First-principles data

Ga2SeS (P-6m2) was studied in HSE06@PBE, where its calculated band gap equals 1.77 eV. Within revPBE+D3, In3PSb2 (Imm2) (-0.75% uniaxial strain along [100]) is found to have a calculated band gap of 0.00 eV. PbSnO2 (R3m) (+3% biaxial strain in the (0001) plane, other dimensions held) was studied in HSE06@PBE, where its calculated band gap equals 1.46 eV. Within optB88-vdW, Zr4S5TeSe2 (Cm, monoclinic) (remark: doubtful: so small a gap may close between the k-points) is found to have a calculated band gap of 0.03 eV.